Simulation summary

Within r²SCAN+U shifted to the HSE06 gap, MoSb4O12 (I4/mmm) is found to have a theoretical onset energy in excess of the band gap Eg of 0.37 eV, a direct absorption onset at α = 10 μm⁻¹ of 3.56 eV, a coefficient of direct absorption for 589 nm light of 0.00 per μm and an ideal solar cell efficiency for a 0.5 μm thick absorber with direct absorption only of 5.8 %.